Computed values

Formula & Symmetry & Case & Functional & Remark & ⁷⁵As isotropic hyperfine coupling constant a_iso [MHz] & b(⁷⁵As) (anisotropic hf term, A∥ = a + 2b) [MHz] \\
\hline
zinc-blende GaAs & F-43m, #216 & Ir_Ga center, charge +1, spin 1/2, about C3v symmetry, nucleus: As with 4 Ga at 2.45 to 2.46 Å, 6.22 Å from the atom with the most spin, mean of 3 alike & PBEsol on HSE06 geometries & sensitive to the k-mesh; the isotropic part lacks core polarization; in a test radical the isotropic part was over 25% off the all-electron value & 51.0 & 5.68 \\
wurtzite GaN & P63mc, #186 & Mn_Ga–As_N, charge +1, spin 3/2, about Cs symmetry, nucleus: As with 1 Mn at 2.28 Å and 3 Ga at 2.30 to 2.31 Å, part of the defect, 2.28 Å from the atom with the most spin & DD-PBE0 on HSE06 geometries & the isotropic part lacks core polarization & -30.0 & -22.9 \\
C & Fd-3m, #227 & N_C–As_C, charge +1, spin 1/2, about Cs symmetry, nucleus: As with 1 N at 1.71 Å and 3 C at 1.77 to 1.78 Å, part of the defect, 2.71 Å from the atom with the most spin & r2SCAN on HSE06 geometries & the isotropic part lacks core polarization; in a test radical the isotropic part was over 25% off the all-electron value & 2.10 & -1.45 \\